DFT results

We ran scalar-relativistic Hartree-Fock on the Y + Ag system (two neutral atoms in free space) (lowest-energy state found, with respect to the isolated atoms) (remark: not checked against measurements) and found that its interatomic potential at 0.3 Å is 10861.6 eV, its interatomic potential at 0.35 Å is 7428.4 eV, its interatomic potential at 0.4 Å is 5223.3 eV, its interatomic potential at 0.45 Å is 3679.0 eV, its interatomic potential at 0.5 Å is 2672.6 eV and its interatomic potential at 0.6 Å is 1525.9 eV.
When gas-phase NH₂⁺ formation via e⁻ + GeF(NH₂)₂ → GeF(NH₂) + NH₂⁺ + 2e⁻ is calculated with ωB97M-V//ωB97X-D3(BJ) (remark: not checked against measurements), the thermochemical threshold at 0 K is 12.41 eV.
We ran HSE06 (partly with r²SCAN force constants) + T-matrix and Boltzmann transport on F on O's site in α-Al2O3 [R-3c] (charge +1, no free-carrier scattering, 1e20 defects/cm³, 300 K, relaxation-time approximation) (remark: the same calculation in r2SCAN missed its lab check on dopants that give free carriers; the defect's scattering is probably a little low) and found that its phonon frequency at 50% thermal conductivity accumulation is 4.7 THz and its phonon mean free path at 50% cumulative thermal conductivity is 55 nm.
We ran DFT-r2SCAN on a Zn atom (bonded to 4 O; 3.08 Å from the defect) at interstitial H (charge +1; as a hydroxyl; nearest metals Ga at 2.3 Å, In at 2.6 Å, Ga at 2.6 Å, Zn at 2.7 Å and Ga at 2.9 Å) in amorphous InGaZnO₄ (a-InGaZnO₄) (remark: not checked against measurements; a learned potential made the glass; without the cell's charged background, about 0.2 eV higher per unit of positive charge; with the core hole its sign may differ) and found that its initial-state ΔBE(Zn 1s) vs. the Zn mean in the defect-free film is 0.12 eV and its defect-induced initial-state shift in the Zn 1s binding energy of the same atom is 0.03 eV.
When the etch step (*Si)SiH2Cl → *SiCl + SiH2(g) (SiH2 leaving) on H/Si(111) at a coverage of one H on every top-layer Si atom (in-plane cell area of 1.15 nm²) is calculated with HSE06-D3(BJ)//r²SCAN+rVV10 (remark: its k-points omit Γ, so the gap may be too wide; the saddle covers only part of the step; the saddle may be that of another motion), the theoretical transition-state bandgap of the thin slab with surface states is 1.70 eV.
When a threefold-coordinated Si with two C and one N neighbours and an unpaired dangling bond, near the nitrided SiO2/4H-SiC(11-20) interface (0.6 Å into the 4H-SiC from interface 1, total charge 0, reaction: Si-H + NH3 → Si-NH2 + H2) is calculated with RPBE (remark: one path at one site in one model; not checked against measurements), the reactant-state energy measured from the neutral passivated site and a gas-phase NH₃ molecule at infinite separation is 1.69 eV, the transition-state energy relative to the isolated neutral passivated site and gas-phase NH₃ is 4.89 eV and the energy of the reaction end point, taking the isolated charge-neutral passivated site plus NH₃(g) as zero is 0.96 eV.
We ran r²SCAN+rVV10 on the clean Ag(100) surface after uptake of 3.0 Br atoms/nm² (cell area 1.33 nm²) (remark: from a provisional projection) and found that its mean Br-Ag ICOHP for added bromine bonded to 4 Ag is -0.69 eV and its ⟨ICOBI⟩(Br–Ag), added Br, CN_Ag = 4 is 0.12.
We ran r²SCAN-D4//ωB97X-D3(BJ) on electron-impact ion-pair formation from gas-phase ZrCl₃I giving ZrCl₂I⁺ and Cl⁻ (remark: not checked against measurements) and found that its thermochemical threshold at 0 K is 8.97 eV.
When an ordered monolayer of the carboxylic acid C12H24O3 (R-COOH → RCOO* + ½ H2, R = 11-hydroxyundecyl) on clean W(110) is calculated with rev-vdW-DF2 (remark: this kind of calculation missed its lab check; at one density or more, a carboxylate has bent over, and binds through its carbon too), the surface coverage that minimizes the energy per molecule (out of 3.54, 4.04 and 4.72) is 3.54 molecules/nm².
When a recoil event initiated on the carbon sublattice of cubic SiC [F-43m] (PKA bonded to 4 Si, 184-atom supercell, T = 0 K, recoil about 3° off [111] and 68° from the direction to a bonded neighbor, impact parameter 1.6 Å with the Si atom 3.2 Å ahead) is calculated with r²SCAN molecular dynamics, the max. KE of any other atom (E_PKA = 11.9 eV) is 2.3 eV, the max. KE of any other atom (E_PKA = 14.3 eV) is 2.0 eV, the max. KE of any other atom (E_PKA = 17.2 eV) is 1.7 eV, the max. KE of any other atom (E_PKA = 18.8 eV) is 2.1 eV, the max. KE of any other atom (E_PKA = 20.6 eV) is 0.9 eV and the max. KE of any other atom (E_PKA = 22.6 eV) is 1.1 eV.
When the removal of one surface atom as H2O(g) on fluorinated wurtzite ZnO(0001) (5.6 bridging F/nm²) after adsorption of 3.7 HF/nm² (cell area 1.08 nm²) is calculated with rev-vdW-DF2//r²SCAN+rVV10 (remark: not checked against measurements; a rebuilt layer, which a real surface needn't reach; an upper bound; the polar slab has an unscreened field), the removal energy at the easiest site found, with any ligands taken from the surface is 1.92 eV.
When the Σ73 (830)[001] symmetric tilt grain boundary in fcc Ir is calculated with DFT-r2SCAN (remark: this method missed its lab check), the grain-boundary energy, γ_GB is 1.876 J/m² and the excess volume per unit area is 0.42 Å.
We ran DFT-HSE06 on Te-doped polar orthorhombic Hf₀.₅Zr₀.₅O₂ (Pca2₁) with Te on 12.5% of cation sites (cell and ions relaxed to zero stress, single Hf₁₄Zr₁₄Te₄O₆₄ SQS cell) (remark: not checked against measurements) and found that its tr(ε_∞)/3 is 4.78.
We ran r²SCAN+rVV10 on a free-standing HfO₂ slab (parent phase: polar orthorhombic Pca21, orientation: (100), cation layers: 2) (polar axis along c, clean surfaces) (remark: not checked against measurements; the film left that phase as it relaxed, and what it became depends on the search) and found that its average nearest-neighbour bond length in cation plane 1 counted inwards from the surface (mean of upper and lower faces) is 2.014 Å.
When the gas-phase reaction [GaCl]2 → 2 GaCl is calculated with r²SCAN-D4//PBE0-D3(BJ), the enthalpy of dissociation at 298 K is 63.3 kJ mol⁻¹.
We ran HISS on P on Si's site near the interface of HfO2/SiO2 on Si0.75Ge0.25(001) strained to Si (distance into Si₀.₇₅Ge₀.₂₅ from interface 1: 3.1 Å (upper (001) face of Si₀.₇₅Ge₀.₂₅, SiO₂ overlayer)) (remark: one site in one model; shallow levels aren't counted) and found that its stable charge state for E_F from E_V to E_C in Si₀.₇₅Ge₀.₂₅ is 1 e.
We ran CCSD(T)//ωB97X-D3(BJ) on the gas-phase dissociative ionization e⁻ + SnMe2Br2 → SnMeBr2 + CH3⁺ + 2 e⁻ (remark: not checked against measurements) and found that its thermochemical threshold at 0 K is 12.70 eV.
We ran r²SCAN+rVV10 on the 180° wall between polar domains on the (10-10) plane of wurtzite Al₀.₈₃₃Sc₀.₁₆₇N (inversion boundary IDB* with zigzag structure, one sample of random alloy disorder on 216 sites) and found that its single-domain lattice constant a is 3.179 Å and its c_single-domain is 5.005 Å.
When a vacancy of O in cubic Y2O3 [Ia-3] (charge -1, spin 1/2, about C1 symmetry, nucleus: Y with 5 O at 2.25 to 2.37 Å, with the most spin) is calculated with PBEsol on HSE06 geometries, the N↑ − N↓ in the atom's Voronoi cell is 0.234 electrons.
We ran r²SCAN+rVV10 on one Ta atom on suspended single-layer 1T-PtSe₂ with a closest-spaced pair of V_Se, one per face (remark: not checked against measurements; a trap on the path costs more to leave) and found that its energy barrier for passing through the monolayer from the landing site is 0.86 eV.
When a surface Ge atom (bonded to 4 Ge; 1.6 Å below the surface's top heavy atom; one of 8 alike) of clean Ge(100)-p(2×2) with buckled dimers is calculated with r²SCAN+rVV10, the shortest Ge–Ge bond is 2.44 Å and the largest bond length d(Ge–Ge) is 2.53 Å.
We ran r²SCAN+rVV10 on the reaction O-H* + Ru(EtCp)2 → O-Ru(EtCp)* + EtCpH (Ru(EtCp)2 = bis(ethylcyclopentadienyl)ruthenium) on a-TiO₂ (4.1 OH/nm²) (supercell area of 1.46 nm²) (remark: one patch of a glass that a learned potential made) and found that its atoms-in-molecules (AIM) charge of the reacting O atom at the transition state is -1.00 e, its atoms-in-molecules (AIM) charge of the reacting H atom at the transition state is 0.14 e and its atoms-in-molecules (AIM) charge of the reacting Ru atom at the transition state is 0.78 e.
We ran LAK on r²SCAN geometries on an In atom (bonded to 5 O; 3.58 Å from the defect) at interstitial H (charge +1; as a hydroxyl; nearest metals Zn at 2.4 Å, Zn at 2.5 Å, Zn at 2.6 Å, In at 2.8 Å and In at 3.6 Å) in amorphous In-Ga-Zn oxide (In:Ga:Zn = 4:2:3) (remark: such values missed their lab check, which had only other elements; a learned potential made the glass; includes a lasting rearrangement of the glass; the sign means little, as η is near 1) and found that its ¹¹⁵In quadrupole coupling C_Q (eQV_zz/h) is 140 MHz.
We ran harmonic transition-state theory on rev-vdW-DF2 on the elementary step CH₂OH* + * → CHOH* + H* on TaSi₂(10-12) with Si termination (remark: this method missed its lab check on barriers) and found that its log10 of the forward rate constant in s⁻¹ at 200 °C is 2.8, its log10 of the forward rate constant in s⁻¹ at 300 °C is 4.6 and its log10 of the forward rate constant in s⁻¹ at 400 °C is 6.0.